DFT results

Crystal	Space group	Case	Functional	Remark	Result	measured
Zr3Ni4Ge2Si2	No. 71	-	HISS	-	calculated energy gap 0.0 eV	-
Ba2HgSbBi	No. 36	-1.5% biaxial strain in the (001) plane	DFT (PBEsol)	-	V/N 37 Å^3/atom	-
ZrGaSn2	No. 139	-	PET-OMAD-S (machine-learned potential)	without LO-TO splitting	highest-frequency Γ mode without LO–TO splitting 176 1/cm	-
Zn2SbMn3O8	R-3m	-	optPBE-vdW	not the ground state	DOS near EF (about ±0.4 eV) 0.268 states/eV per atom; spin polarization around the Fermi energy 79.60 %; largest on-site spin moment 4.154 μB	-
anti-K2NiF4-type Ca4Bi2O	-	+4.5% biaxial strain in the (100) plane, other dimensions held	DFT (r2SCAN)	-	electron band mass 0.26 mₑ	-
MgAgAlSe3	No. 8	-	MS0	-	directionally averaged hole effective mass (harmonic mean) 0.974 mₑ	-
VTi5C6	No. 12	+1.5% biaxial strain in the (100) plane, other dimensions held	TM	-	DOS near EF (about ±0.4 eV) 0.263 states/eV per atom	-
Al6N3As2Sb	No. 8	-	DFT (r2SCAN)	-	V/N 16 Å^3/atom	-
Y2GaAlN4	C2/m	-	hybrid DFT (HSE06)	-	calculated energy gap 2.2 eV	-
InBi2	P6/mmm	-	SCAN	doubtful	average Fermi velocity 10.69 10⁵ m/s	-
La3RuGa	No. 69	-	SCAN+rVV10	doubtful: it includes the strain energy of another functional's geometry	enthalpy of formation -0.5 eV atom⁻¹	-
K3TeO3F3	No. 146	+3% biaxial strain in the (0001) plane	SOGGA11-X	-	calculated energy gap 6.7 eV	-
magnesium metagermanate	No. 146	R3 order with 62% unlike pairs	DFT (r2SCAN)	-	enthalpy of formation -2.3 eV atom⁻¹	MgGeO3 (phase not stated): formation enthalpy -1208.3 kJ/mol (298 K)
Ni2CuAl	No. 123	-	DFT (r2SCAN)	-	K0 189 GPa	-
TiNi3AlGa	Pmm2	-	PET-OMat-S (machine-learned potential)	doubtful	enthalpy of formation -0.5 eV atom⁻¹	-
PbSnS3	No. 221	at 12 GPa	DFT (r2SCAN)	-	Poisson's ratio (Hill) 0.319; vL (polycrystal) 5.335 km s⁻¹; speed of sound (shear waves, polycrystal) 2.753 km s⁻¹; elastic Debye temperature θD 329.9 K	-
TaSe5	No. 63	-0.5% biaxial strain in the (100) plane	HSEsol	-	DOS near EF (about ±0.4 eV) 0.269 states/eV per atom	-
Y6WO12	No. 148	-	hybrid DFT (HSE06)	-	calculated energy gap 4.5 eV	-
B2 IrAl	Pm-3m	-	revTPSS	doubtful	average Fermi velocity 3.635 10⁵ m/s	-
Li5Si	No. 189	-	HSE12s	-	calculated energy gap 0.0 eV	-
CrNiCo4Al2	No. 166	-	SevenNet-0 (machine-learned potential)	-	K0 178 GPa	-
cesium trichlorocobaltate(II)	No. 194	+2.25% biaxial strain in the (0001) plane, other dimensions held	DFT (PBEsol)	-	magnetization M 0.6 μB/atom	-
Ba2CePuO6	No. 225	-	DFT (PBEsol)	-	V/N 17 Å^3/atom	-
AuCuSb	No. 216	-	OFR2	-	enthalpy of formation 0.1 eV atom⁻¹	-